Simulation summary

- Ga4Se3S (space group P63mc), +2.4% biaxial strain in the (0001) plane: SevenNet-0+D3(BJ) (machine-learned potential) lowest optical phonon at the zone centre (negative if imaginary) 11.70 cm⁻¹
- Cd5STeSe3 (space group P1): PBEsol energy of formation -0.54 eV per atom
- K2RbYI6 (space group R3): LDA (remark: doubtful: it includes the strain energy of another functional's geometry) energy of formation -1.76 eV per atom
- RuO2 (space group P42/mnm), +1.12% shear strain between [100] and [001]: HSE06 computed band gap 0.00 eV [experimental value: unstrained RuO2 (rutile, P42/mnm): band gap 0 eV (metallic, no gap)]